Calculated properties

The (512) surface of rubidium gadolinium scandium oxide (Rb<sub>5</sub>Gd<sub>2</sub>Sc<sub>3</sub>O<sub>10</sub>) (space group Cmcm) was studied in r2SCAN+rVV10, where its surface energy per unit area equals 0.9 J m-2.